[LDA] NaCdP in P4/nmm (remark: without LO-TO splitting): ω_max(Γ) = 288 cm-1
[PET-MAD-S 1.6 (machine-learned potential)] InGa3N2As2 in P3m1: V/N = 17.6 Å³/atom
[r2SCAN] Ba3Ca3Bi2SbH3 in No. 155: V/N = 29.2 Å³/atom
[r2SCAN] Cs2SiS3 in No. 12, -2.25% uniaxial strain along [010]: first-shell Cs bond distance (max.) = 3.915 Å, mean transverse strain ε_trans = 0.462 %
[GW (G₀W₀@HSE06)] ScInGa2N4 in I-4: theoretical band gap = 3.28 eV
[GFN1-xTB (tight binding)] wurtzite InAs in P63mc, -0.8% uniaxial strain along [0001]: lowest optical-branch frequency at the BZ center (negative for an imaginary mode) = 10.87 cm-1
[PBEsol] ordered InAs0.5Sb0.5 in No. 115: formation energy from the elements = -0.11 eV atom⁻¹
[PBEsol] ordered Sr2Sb0.25As0.75 in No. 38: formation energy from the elements = -0.88 eV atom⁻¹
[r2SCAN] NbW in No. 65: a = 3.217 Å, lattice parameter b = 4.558 Å, unit-cell edge length c = 4.569 Å, mass density = 13.72 g/cm³, ⟨dNN⟩ = 2.790 Å, d_min(Nb–first shell) = 2.790 Å
[MS-PBEl] Nb2CoSi2 in No. 71: formation energy from the elements = -0.66 eV atom⁻¹
[r2SCAN+rVV10] Ba2Ni in No. 166: DOS within ~0.4 eV of EF = 0.640 states/eV per atom
[r2SCAN0] Rb3AuC4N4 in No. 161, on the lattice of K3AuC4N4: theoretical band gap = 6.58 eV
[MACE-MPA-0 (machine-learned potential)] HgCdSTe in No. 160: V/N = 31.8 Å³/atom
[r2SCAN] Rb2TiCl4Br2 in No. 139, +1.6% biaxial strain in the (001) plane: lowest optical-branch frequency at the BZ center (negative for an imaginary mode) = 22.83 cm-1
[r2SCAN] CuAg2C3N3S3 in Cm, +2.4% biaxial strain in the (001) plane: lowest optical-branch frequency at the BZ center (negative for an imaginary mode) = 31.37 cm-1, mean high-frequency relative permittivity = 3.633, isotropically averaged refractive index n(λ → ∞) = 1.906
[r2SCAN] PbSn2HgTe4 in No. 10: DOS within ~0.4 eV of EF = 0.330 states/eV per atom
[PBEsol] V6Nb in No. 148, on the lattice of Ta6Nb (remark: without LO-TO splitting): ω_max(Γ) = 166 cm-1
[r2SCAN] RbBrF2 in No. 194, -1% biaxial strain in the (0001) plane: strain energy Es = 0.315 meV atom⁻¹, avg. in-plane stress (+ = tension) = -0.186 GPa
[r2SCAN+D3(BJ)] Sn2HfGeP4 in No. 8 (remark: doubtful): hole eff. mass (directional harmonic avg.) = 0.728 m₀
[DD-r2SCANH] Sr3Zn3BiAs2H3 in No. 146, at 5 GPa: theoretical minimum vertical band gap = 2.144 eV
[PBEsol] LuNi2Si2 in No. 139, +2% uniaxial strain along [100]: lowest optical-branch frequency at the BZ center (negative for an imaginary mode) = 134.6 cm-1
[PBEsol+SOC] CaZn3In in No. 107, on the lattice of BaZn3In: theoretical band gap = 0.00 eV
[PBEsol+D3(BJ)] B4 magnesium selenide, -1% biaxial strain in the (0001) plane (remark: without LO-TO splitting): ω_max(Γ) = 309 cm-1
[PBEsol] Ag2Al2STeSe2 in C2, -1% biaxial strain in the (001) plane (remark: doubtful): static dielectric constant ε0 = 9.8